Calculated properties

Task: estimate the PET-OMat-S (machine-learned potential) result for ordered Sc$_{0.25}$In$_{0.25}$Al$_{0.5}$N in Ama2.
Answer: bulk modulus 152 GPa